Computed values

C32H22F10N2O6 (#2); r²SCAN+rVV10; N 2p orbital occupancy per atom: 3.6; mean energy of the filled nitrogen 2p states measured from the valence band edge: -6.08 eV; F 2p orbital occupancy per atom: 5.2; mean energy of the filled fluorine 2p states measured from the valence band edge: -6.51 eV
C20H11Br2NO2 (#2); r²SCAN+rVV10; C 2p orbital occupancy per atom: 2.7; mean energy of the filled carbon 2p states measured from the valence band edge: -5.13 eV; H 1s orbital occupancy per atom: 0.7; mean energy of the filled hydrogen 1s states measured from the valence band edge: -5.96 eV; O 2p orbital occupancy per atom: 4.3; mean energy of the filled oxygen 2p states measured from the valence band edge: -4.88 eV
C42H30N2O2 (#2); r²SCAN+rVV10; N 2p orbital occupancy per atom: 3.2; mean energy of the filled nitrogen 2p states measured from the valence band edge: -4.59 eV
Sc2Pt4Al3 (Cmce); r2SCAN; Sc 3d orbital occupancy per atom: 1.7; Sc 3d-band center vs. EF (occupied states): -2.48 eV; Pt 5d orbital occupancy per atom: 9.0; Pt 5d-band center vs. EF (occupied states): -4.00 eV; Al 3p orbital occupancy per atom: 2.3; Al 3p-band center vs. EF (occupied states): -3.99 eV
TbNiC2 (#38); r2SCAN; Tb 5d orbital occupancy per atom: 2.0; Tb 5d-band center vs. EF (occupied states): -4.09 eV; Ni 3d orbital occupancy per atom: 8.7; Ni 3d-band center vs. EF (occupied states): -2.89 eV; C 2p orbital occupancy per atom: 3.3; C 2p-band center vs. EF (occupied states): -5.64 eV
Ti3VSe8 (#166); r²SCAN+rVV10; Ti 3d orbital occupancy per atom: 2.7; Ti 3d-band center vs. EF (occupied states): -2.88 eV; V 3d orbital occupancy per atom: 3.7; V 3d-band center vs. EF (occupied states): -2.25 eV; Se 4p orbital occupancy per atom: 4.4; Se 4p-band center vs. EF (occupied states): -2.91 eV
Mg2Pb (Pnma); r2SCAN; Pb 6s orbital occupancy per atom: 1.8; Pb 6s-band center vs. EF (occupied states): -9.14 eV; Pb 6p orbital occupancy per atom: 4.4; Pb 6p-band center vs. EF (occupied states): -2.49 eV
Ti6VGa5 (#10); r2SCAN; Ti 3d orbital occupancy per atom: 2.9; Ti 3d-band center vs. EF (occupied states): -1.60 eV; V 3d orbital occupancy per atom: 3.9; V 3d-band center vs. EF (occupied states): -1.52 eV; Ga 4s orbital occupancy per atom: 1.1; Ga 4s-band center vs. EF (occupied states): -6.94 eV